Computed values

Task: estimate the SevenNet-0 (machine-learned potential) result for BiAlCl$_6$ (space group R$\bar{3}$).
Answer: incompressibility 20 GPa